Computed values

crystal, theory, remark, log10 of the high-pressure rate constant in s⁻¹ (200 °C), log10 of the high-pressure rate constant in s⁻¹ (300 °C), log10 of the high-pressure rate constant in s⁻¹ (400 °C)
the gas-phase reaction SiH3(CF3) → SiH2 + CHF3, transition-state theory on ωB97M(2)//PBE0-D3(BJ), not checked against measurements, -20.8, -14.8, -10.6
gas-phase reaction Ti(NHMe)4 → TiH(NHMe)3 + HN=CH2, transition-state theory on ωB97M(2)//ωB97M-V, not checked against measurements; the saddle lies below the separated products, -8.4, -4.7, -2.1
the gas-phase reaction SiH3(OiPr) → SiH4 + Me2CO, transition-state theory on PBE0-D3(BJ), not checked against measurements, -17.2, -12.0, -8.3
gas-phase reaction PH2Cl → PH + HCl, transition-state theory on ωB97M(2)//ωB97M-V, not checked against measurements; the products need a change of spin, -18.0, -12.3, -8.3
gas-phase reaction SiMe3(tBu) → SiHMe3 + Me2C=CH2, transition-state theory on PBE0-D3(BJ), not checked against measurements, -27.0, -19.9, -14.9
gas-phase reaction GeCl3(OtBu) → GeCl3(OH) + Me2C=CH2, transition-state theory on ωB97M-V//PBE0-D3(BJ), not checked against measurements, -7.9, -4.1, -1.4
the gas-phase reaction SiH3(iPr) → SiH2 + C3H8, transition-state theory on CCSD(T)//PBE0-D3(BJ), not checked against measurements, -17.4, -12.0, -8.2
the gas-phase reaction SiH4 → SiH2 + H2, transition-state theory on ωB97M-V//PBE0-D3(BJ), not checked against measurements; the saddle lies below the separated products, -11.7, -7.1, -3.9
gas-phase reaction Sn(OiPr)2 → Sn(OH)(OiPr) + propene, transition-state theory on ωB97M(2)//PBE0-D3(BJ), not checked against measurements, -14.4, -9.4, -5.9
gas-phase reaction Ga(nPr)Cl2 → GaHCl2 + propene, transition-state theory on CCSD(T)//PBE0-D3(BJ), not checked against measurements, -7.4, -3.9, -1.3
gas-phase reaction Sn(NMe2)2 → SnH(NMe2) + MeN=CH2, transition-state theory on ωB97M-V//PBE0-D3(BJ), not checked against measurements, -2.3, 0.5, 2.4
gas-phase reaction SnCl3(OiPr) → SnCl3(OH) + propene, transition-state theory on CCSD(T)//PBE0-D3(BJ), not checked against measurements, -12.1, -7.6, -4.3